First-principles data

| Compound | Functional | Remark | Result |
|---|---|---|---|
| 54.1PbO–8.1Bi$_2$O$_3$–10.8SiO$_2$–27TeO$_2$ glass (mol%) | r2SCAN with HSE06's shift | a learned potential made the glass | theoretical Tauc gap 3.22 eV; refractive index at 633 nm 2.217 |
| 57.8ZrO$_2$–15.6La$_2$O$_3$–26.6HfO$_2$ glass (mol%) | r2SCAN with HSE06's shift | a learned potential made the glass | theoretical Tauc gap 5.25 eV; refractive index at 633 nm 2.130 |
| glassy Mg$_{69}$Ca$_{31}$ | r2SCAN | a learned potential made the glass | density 1.696 g/cm³; mean coordination 12.4; mean bond length 3.424 Å; formation energy -0.00157 eV/atom |
| C$_{85}$H$_{15}$ glass (2.338 g/cm3) | r2SCAN+rVV10 | a learned potential made the glass | Young's modulus 311 GPa; mean coordination 3.25; mean bond length 1.467 Å; formation energy 0.449 eV/atom; pressure 2.0 GPa |
| amorphous Zr62Ti38 oxide | r2SCAN+rVV10 | a learned potential made the glass | density 4.978 g/cm³; Young's modulus 139 GPa; mean coordination of the cations 6.31; mean bond length 2.072 Å; formation energy -3.53 eV/atom |
| Ge$_{18}$Si$_6$S$_{44}$Te$_{32}$ glass | r2SCAN with HSE06's shift | a learned potential made the glass | refractive index at 1550 nm 2.818 |
| 68.4SiO$_2$–15.8Al$_2$O$_3$–15.8Y$_2$O$_3$ glass (mol%) | r2SCAN | a learned potential made the glass | static dielectric constant 7.67 |
| Hf$_{0.66}$Al$_{0.19}$Si$_{0.15}$O$_{0.762}$N$_{0.762}$ glass | r2SCAN+rVV10 | a learned potential made the glass | density 8.002 g/cm³; Young's modulus 162 GPa; mean coordination of the cations 5.33; mean bond length 2.046 Å; formation energy -2.49 eV/atom |
| amorphous Ge9Si6Se85 | a learned potential | - | density 3.872 g/cm³; number density 30.95 atoms/nm³; mean coordination 2.301 |
| 29.7La$_2$O$_3$–42TiO$_2$–15.2Ta$_2$O$_5$–13HfO$_2$ glass (mol%) | r2SCAN+rVV10 | a learned potential made the glass | density 6.400 g/cm³; Young's modulus 96.0 GPa; mean coordination of the cations 6.47; mean bond length 2.236 Å; formation energy -3.53 eV/atom |
| amorphous Ge22As19S29.5Se29.5 | r2SCAN+D3 | a learned potential made the glass | formation energy -0.157 eV/atom |
| Ta$_{0.4}$Si$_{0.35}$Y$_{0.25}$O$_{1.038}$N$_{0.692}$ glass | r2SCAN | a learned potential made the glass | formation energy -2.323 eV/atom |
| 67.5SiO$_2$–16.6B$_2$O$_3$–15.9Al$_2$O$_3$ glass (mol%) | r2SCAN with HSE06's shift | a learned potential made the glass | theoretical Tauc gap 7.00 eV; refractive index at 633 nm 1.503 |
| Si$_{26}$Sb$_5$Te$_{69}$ glass | r2SCAN+rVV10 | a learned potential made the glass | density 4.656 g/cm³; Young's modulus 16.3 GPa; mean coordination 2.62; mean bond length 2.600 Å; formation energy 0.0227 eV/atom |
| Ge$_{28}$Sb$_{14}$Te$_{34}$Se$_{24}$ glass | r2SCAN | a learned potential made the glass | static dielectric constant 27.9 |
| Ge$_{35}$As$_{25}$S$_{40}$ glass | HSE06 | a learned potential made the glass | theoretical gap without tail states 1.97 eV |
| 62.1SiO$_2$–24.1Al$_2$O$_3$–13.8La$_2$O$_3$ glass (mol%) | a learned potential | - | density 3.353 g/cm³; number density 71.04 atoms/nm³; mean coordination of the cations 4.694 |
| glassy Co$_{75}$B$_{15}$Fe$_{10}$ | r2SCAN | a learned potential made the glass | density 8.359 g/cm³; mean coordination 12.3; mean bond length 2.443 Å; formation energy 0.0493 eV/atom |
| amorphous Ga26Zn26Al24Sn24 oxide | r2SCAN+rVV10 | a learned potential made the glass | density 5.336 g/cm³; Young's modulus 126 GPa; mean coordination of the cations 4.86; mean bond length 1.949 Å; formation energy -2.14 eV/atom |
| Hf$_{0.75}$Lu$_{0.25}$O$_{0.75}$N$_{0.75}$ glass | r2SCAN with HSE06's shift | a learned potential made the glass | theoretical Tauc gap 3.23 eV; refractive index at 633 nm 2.449 |
| 50ZnO–22MgO–20WO$_3$–8GeO$_2$ glass (mol%) | r2SCAN+rVV10 | a learned potential made the glass | density 5.394 g/cm³; Young's modulus 71.9 GPa; mean coordination of the cations 4.55; mean bond length 1.945 Å; formation energy -2.07 eV/atom |
| Si$_{0.95}$Y$_{0.05}$O$_{0.573}$N$_{0.935}$ glass | r2SCAN with HSE06's shift | a learned potential made the glass | theoretical Tauc gap 4.61 eV; refractive index at 633 nm 1.873 |
| As$_{44}$Ge$_6$Te$_{37}$S$_{13}$ glass | r2SCAN+rVV10 | a learned potential made the glass | density 4.872 g/cm³; Young's modulus 20.6 GPa; mean coordination 2.59; mean bond length 2.545 Å; formation energy 0.0548 eV/atom |
| Sb$_5$Te$_{59}$Se$_{36}$ glass | r2SCAN+rVV10 | a learned potential made the glass | density 5.354 g/cm³; Young's modulus 17.6 GPa; mean coordination 2.23; mean bond length 2.693 Å; formation energy 0.0838 eV/atom |